Calculated properties

Task: estimate the RPBE on r²SCAN geometries result for Znᵢ migration in Mo₂C (space group Pbcn) (axes a < c < b) (remark: not checked against measurements).
Answer: migration barrier (along [001]) 1.40 eV, migration barrier (in all three dimensions) 2.37 eV and solution energy at the highest saddle (against bulk Zn) 5.88 eV

Q: What does r2SCAN give for ZrB₂ (space group P6/mmm) (AlB2-type structure, in tension along [10-10], other stresses relaxed)?
A: The strain energy (at 1% tensile strain) is 1.7 meV/atom, the strain energy (at 2.5% tensile strain) is 10.2 meV/atom, the strain energy (at 5% tensile strain) is 38.4 meV/atom, the strain energy (at 7.5% tensile strain) is 79.0 meV/atom, the strain energy (at 8.8% tensile strain) is 101.9 meV/atom and the strain energy (at 10% tensile strain) is 125.7 meV/atom.

Q: What does rev-vdW-DF2 give for solid V(C8H7F3NO2)3 (C8H7F3NO2 has SMILES Cc1nc(C=C([O-])C(F)(F)F)oc1C) (molecular crystal, space group P21/c, 4 formula units per primitive cell) (remark: this method missed its lab check on differences between like compounds; this functional's sublimation energies depend on the pseudopotentials)?
A: The static sublimation energy (no vibrations) is 169.0 kJ/mol, the sublimation enthalpy at 298 K (estimated as the static energy minus 2RT) is 164.1 kJ/mol, the energy to separate the crystal into unrelaxed molecules is 177.9 kJ/mol and the energy change of a free molecule on relaxing from its shape in the crystal is -8.9 kJ/mol.

Task: estimate the rev-vdW-DF2 result for the elementary step *SiF₃N(CH₃)₂ → *SiF₂N(CH₃)₂ + *F on the Ni/Si-terminated (010) facet of NiSi in the cell setting with b < a < c.
Answer: Si-F distance in the transition state (breaking bond) 1.75 Å, magnitude of the transition state's imaginary frequency (rigid slab) 62 cm-1, net Bader charge on the adsorbate in the transition state -0.70 e and zero-point correction to the forward barrier -0.02 eV

Q: What does HSE06//r²SCAN+rVV10 give for the reaction OH(surface) + HBr(g) → Br(surface) + H2O(g) on (0001) surface of β-Si₃N₄ bearing 6.0 OH and 6.0 NH per nm², after 0.7 OH per nm² were replaced by Br (1.50 nm² cell) (remark: not checked against measurements; the starting surface has a lower form)?
A: The mean reaction energy (from zero up to this coverage) is 0.41 eV.

Task: estimate the CCSD(T) with measured sublimation enthalpies result for the reaction Ni(Me-amd)2(g) → Ni(s) + CH3NC(CH3)NCH2(g) + CH3CHNCH3(g) + HCN(g) + H2(g) (Me-amd: N,N'-dimethylacetamidinate).
Answer: reaction enthalpy at 298 K 2.02 eV

Q: What does r2SCAN give for a recoiling B atom in BN (hexagonal BN structure, bonded to 3 N, 192-atom cell at 0 K, at r2SCAN+rVV10's lattice, kicked along [-0.46 -0.54 1 -0.4], 46° from pointing at a bonded neighbour, on a line that passes 1.0 Å from the N atom 1.0 Å ahead, one trajectory after a recoil of 24.8 eV) (remark: not checked against measurements)?
A: The potential energy over the perfect crystal's (at the trajectory's highest frame) is 20.85 eV.

Task: estimate the HSE06 result for Mg on Ga's site next to a vacancy of P in zinc-blende GaP (space group F-43m) (charge -1, spin 1/2, about Cs symmetry, nucleus: Ga with 3 P at 2.38 to 2.41 Å, with the most spin) (remark: the isotropic part lacks core polarization).
Answer: isotropic ⁶⁹Ga hyperfine coupling a 1835 MHz and axial ⁶⁹Ga hyperfine coupling b (A∥ = a + 2b) 72.6 MHz

Task: estimate the optB88-vdW//rev-vdW-DF2 result for RuH(PF₃)* → RuH* + PF₃* on Al/Ru-terminated RuAl(110) (remark: the same calculation in rev-vdW-DF2 missed its lab check; a ligand is bound by another atom than usual; the saddle has no imaginary mode on a rigid slab).
Answer: activation barrier from the adsorbed reactant 0.12 eV

Task: estimate the r²SCAN ΔSCF on r²SCAN+rVV10 geometries result for a surface Ta atom (bonded to 4 N, and to Cl of the adsorbate; 0.7 Å below the adsorbate-free surface's top heavy atom) beside reacted SiCl2 (split into ClSi (on N and Ta) and Cl (on Ta)) on bare cubic TaN(100), distorted (coverage 0.65 per nm²) (remark: its lab check passed, but had no case like this; the thin slab distorts; the surface is metastable, as it has a lower form; includes a rearrangement of the slab; the slab is probably too thin, so it may be 0.4 eV off; other products may be lower).
Answer: core-level Ta 4f7/2 binding-energy shift (relative to the substrate's own line) -0.60 eV, initial-state part of the Ta 4f7/2 shift (relative to the substrate's own line) -0.89 eV and final-state (screening) part of the Ta 4f7/2 shift (relative to the substrate's own line) 0.29 eV

Q: What does optB88-vdW//rev-vdW-DF2 give for Co(CO)₂(NO)* → Co(CO)(NO)* + CO* on Co/Si-terminated CoSi₂(110) (remark: this method puts whole depositions too far uphill)?
A: The reaction energy (each species adsorbed separately) is -0.43 eV.

Q: What does HSE06 ΔSCF on r²SCAN geometries give for a Zn atom (neighbours O at 1.94, 1.96, 2.01 and 2.10 Å; nearest metal Zn at 2.90 Å; 2.44 Å from the defect) at interstitial H (charge +1; as a hydroxyl; nearest metals Zn at 2.4 Å, Zn at 2.4 Å, In at 2.5 Å, In at 2.6 Å and In at 2.7 Å) in amorphous mixed oxide of indium, gallium and zinc in the atomic proportions 2:1:3 (remark: not checked against measurements; a learned potential made the glass; without the cell's charged background, about 0.2 eV higher per unit of positive charge)?
A: The core-level Zn 2p binding-energy shift (relative to its element's mean in the defect-free film) is 0.34 eV.

Q: What does ωB97M-V//r²SCAN+rVV10 give for the ligand transfer F* + SnCl4 → Cl* + SnFCl3, which hands Cl to a top Si atom (originally bonded to 3 O and 1 F) on am-SiO₂ with 4.1 F per nm² of surface (1.45 nm² cell) (remark: r2SCAN+rVV10 missed its lab check on barriers; one patch of a glass that a learned potential made; the surface is metastable, as it has a lower form)?
A: The activation barrier (from the adsorbed state) is 1.65 eV, the transition-state energy (relative to the separated reactants) is 1.01 eV, the reverse barrier (from the adsorbed products) is 0.50 eV and the overall barrier (largest rise from any state to a later one, desorption included) is 1.65 eV.

Task: estimate the r²SCAN with HSE06 band edges result for interstitial P in Al8SbAs7 (space group F-43m) (an ordered alloy) (remark: a lower state may be missing; a further charge may be stable).
Answer: lowest stable charge -1 e

Task: estimate the PBEsol on HSE06 geometries result for the (Hf_Al–Hf_Al) defect complex in theta-Al₂O₃ (space group C2/m) (charge +1, spin 1/2, on the Al site with 6 O at a mean 1.93 Å and the Al site with 6 O at a mean 1.93 Å, about Cs symmetry, nucleus: Al with 4 O at 1.74 to 1.75 Å, 3.31 Å from the atom with the most spin) (remark: the isotropic part lacks core polarization).
Answer: isotropic ²⁷Al hyperfine coupling a 13.1 MHz and axial ²⁷Al hyperfine coupling b (A∥ = a + 2b) 0.95 MHz

Q: What does r2SCAN give for Pt diffusion along the coincident-site Ru(0001)/TiN(111) heterointerface (Ti-terminated TiN) (matched at 16:13 surface cells, rotated by 13.9°, TiN strained by 0.3% and 0.3%) (remark: this method missed its lab check; an idealized interface)?
A: The migration barrier of the pair of substitutional Pt and a vacancy on Ru sites (along [2-1-10]) is 2.43 eV and the migration barrier of the pair of substitutional Pt and a vacancy on Ru sites (along [01-10]) is 2.43 eV.

Task: estimate the rev-vdW-DF2 on r²SCAN+rVV10 geometries result for one O₂ molecule on suspended graphene containing a double vacancy whose 4 edge atoms are replaced by O (remark: r2SCAN+rVV10 missed its lab check on the few such cases measured; may not be converged; one such state, which may not be the lowest).
Answer: energy relative to the free gas (chemisorbed) 0.20 eV

Q: What does r²SCAN+rVV10 give for the reaction Fe* + Hhfac(g) → Fe(hfac)* + H* (on O) at a top Fe atom (originally bonded to 5 O) on bare α-Fe2O3(01-12) (1.35 nm² cell) (remark: not checked against measurements)?
A: The reaction energy of the ligand's uptake is -2.47 eV.

Q: What does transition-state theory with Eckart tunneling on CCSD(T)//ωB97X-D3(BJ) give for the gas-phase ligand exchange Si(CH3)4 + GeH4 → SiH(CH3)3 + GeH3CH3 (remark: not checked against measurements; its basis overbinds saddles with such heavy atoms, so the barrier is probably too low)?
A: The log10 of the rate constant in cm³ molecule⁻¹ s⁻¹ (100 °C, high-pressure limit) is -61.1, the log10 of the rate constant in cm³ molecule⁻¹ s⁻¹ (200 °C, high-pressure limit) is -50.9, the log10 of the rate constant in cm³ molecule⁻¹ s⁻¹ (300 °C, high-pressure limit) is -44.2 and the log10 of the rate constant in cm³ molecule⁻¹ s⁻¹ (400 °C, high-pressure limit) is -39.5.

Q: What does RPBE//r²SCAN+rVV10 give for the reaction O-H* + InMe2(dmp) → O-InMe(dmp)* + CH4 (first ligand exchange; dmp = 3-dimethylaminopropyl) on hydroxylated wurtzite ZnO(0001) (5.6 bridging OH nm⁻²) (1.08 nm² cell) (remark: r2SCAN+rVV10 missed its lab check on barriers; the polar slab has an unscreened field)?
A: The activation barrier (from an intermediate) is 1.06 eV, the transition-state energy (relative to the separated reactants) is 0.83 eV and the reverse barrier (from the adsorbed products) is 1.14 eV.

Task: estimate the CCSD(T)//ωB97X-D3(BJ) result for the gas-phase ion-pair formation e⁻ + SiMe2(OtBu) → SiMe(OtBu)⁺ + CH3⁻ + e⁻ (remark: not checked against measurements).
Answer: thermochemical threshold energy at 0 K 9.78 eV

Q: What does HSE06 on r²SCAN+rVV10 geometries give for an isolated slab with 4 metal-atom layers built from bulk P42/nmc ZrO₂ in the (001) orientation (indexed on a 3.6 × 3.6 × 5.2 Å cell, with 2 H2O taken up on each face per 26 Å² cell) (remark: not checked against measurements; it may have no barrier to the lower form; sensitive to the arrangement of H; only metastable; the k-mesh can miss a band edge)?
A: The electron affinity (from the bulk band edge, mean of both faces) is 0.34 eV.

Task: estimate the r²SCAN+rVV10 result for a parallel bilayer of GaSe sliding from AbbA BccB to AbbA CaaC stacking (under a vertical pressure of 1 GPa, sites lettered from the bottom, anions in capitals) (remark: not checked against measurements).
Answer: 2D elastic constant C12 of one layer 20.4 N/m

Q: What does r2SCAN give for an O atom (bonded to 1 In and 2 Ga; 3.53 Å from the defect) at interstitial H (charge -1; as a hydroxyl; nearest metals Ga at 2.2 Å, In at 2.6 Å, Ga at 2.8 Å, Ga at 2.8 Å and Ga at 3.1 Å) in amorphous In-Ga oxide (In:Ga = 1:5) (remark: such values missed their lab check; a learned potential made the glass; metals trap two of the electrons, and in HSE06 such forms are almost never as stable as charge +1; includes a lasting rearrangement of the glass; the sign means little, as η is near 1)?
A: The quadrupole coupling C_Q of ¹⁷O is -2.46 MHz and the field-gradient asymmetry η is 0.95.